First-principles data

Sn5AlMn6Zr [P-6m2] by PET-OMat-S (machine-learned potential) → incompressibility 90 GPa
ZnFeLa2O6 [R-3] by MS-PBEl → near-Fermi-level density of states (DOS, window half-width ≈ 0.4 eV) 0.063 states/eV per atom, spin polarization near the Fermi level -99.10 %, maximum atom-resolved spin moment 1.783 μ_B
W4STe7 [P3m1], neutral S-on-Te antisite (site 1 of 7), 36-atom cell, from the pure elements by r2SCAN+rVV10 → defect formation enthalpy ΔHf -1.2 eV
HfPtSe2Te2 [Cm], sheet, 1 layer by HSE06+D3(BJ) (remark: doubtful) → conduction band minimum below the vacuum level 4.5 eV
Pt4TiZr2Si4 [Immm] by HSE06 hybrid DFT → atomic volume 16 Å3/atom
MoW3S5Te3 [P3m1] by HSE06 hybrid DFT → calculated occupied-unoccupied gap 0.043 eV
Ta4C2Se3S [Pm] by rVV10 → atomic volume 18 Å3/atom
CsLaTe2 [P63/mmc], neutral Te vacancy, 32-atom cell, from the pure elements by r2SCAN meta-GGA → defect formation enthalpy ΔHf 4.5 eV
AgAl3 [Pmmn] by PET-OMAD-S (machine-learned potential) → ΔEf 0.0 eV/atom
Ga3CuBa [I4mm], (1 0 0) surface, t_film = 8.8 Å by GGA-PBEsol → surface energy per unit area 0.9 J/m2
CuRh3Y2 [R-3m], neutral point defect V(Rh), 24-atom supercell by rev-vdW-DF2 → near-Fermi-level density of states (DOS, window half-width ≈ 0.4 eV) 0.755 states/eV per atom
In2CdSeTe3 [P1], point defect Al(In) (site 1 of 2), 1-in-10 replacement by r2SCAN meta-GGA → lattice parameter a 6.230 Å, lattice parameter b 6.257 Å, c 7.533 Å, mean distance between the dopant and its 4 nearest neighbours 2.586 Å, relative change in mean atomic volume -1.162 %
CsZnInP2 [C2/m] by r2SCAN meta-GGA → ΔEf -0.5 eV/atom
RuPdGa2 [Fm-3m], (110) surface, 8.5 Å film by BEEF-vdW → calculated band gap 0.0 eV
ordered PbS0.4Se0.6 [C2/m], point defect In(Pb) (next to 6 Se), 1-in-15 replacement by M05-2X → calculated maximum bandgap in the neighbourhood of the Fermi energy 1.286 eV, calculated occupied-unoccupied gap 0.000 eV
Ni9Pd2Pt [P4/mmm], point defect Ag(Pt), 1-in-4 replacement by GGA-PBEsol → near-Fermi-level density of states (DOS, window half-width ≈ 0.4 eV) 1.478 states/eV per atom, spin polarization near the Fermi level -60.64 %, net μ_spin per cell 28.04 μ_B, maximum atom-resolved spin moment 0.726 μ_B
CaLiN [P4_2/mmc], neutral point defect V(N), 24-atom supercell by HSE06 hybrid DFT → calculated maximum bandgap in the neighbourhood of the Fermi energy 1.132 eV, calculated occupied-unoccupied gap 0.000 eV, maximum atom-resolved spin moment 0.037 μ_B
V3TiS8 [Immm] by r2SCAN meta-GGA (remark: doubtful: the cell and its end members may not have kept one structure) → mixing energy relative to TiS2 and VS2 in the P42/mnm structure 11.38 meV/atom
MgPb3S3Se [Cm], (010) surface, 10.2 Å film by r2SCAN+rVV10 → surface energy per unit area 0.6 J/m2
beta-SeO2 [Pmc21] by r2SCAN-L → calculated maximum bandgap in the neighbourhood of the Fermi energy 3.806 eV, calculated occupied-unoccupied gap 3.806 eV
SiSbS3 [R-3] by rev-vdW-DF2 → ρ 3.512 g cm⁻³, mean distance to the closest neighbouring atom 2.287 Å, lattice parameter a 6.436 Å, c 19.45 Å, mean S NN distance 2.159 Å
GeS2O8 [C2/m], point defect P(O) (site 2 of 3), 1-in-24 replacement by HSE06+D3(BJ) → substitution energy E_sub 4.9 eV
TiSrBaSe4 [P2_1/m], point defect Zr(Ti), 1-in-4 replacement by BLYP (remark: doubtful: it includes the strain energy of another functional's geometry) → substitution energy E_sub -0.3 eV
Ir3W [Pm-3m], (1 1 1) surface, t_film = 4.5 Å by GGA-PBEsol → near-Fermi-level density of states (DOS, window half-width ≈ 0.2 eV) 1.136 states/eV per atom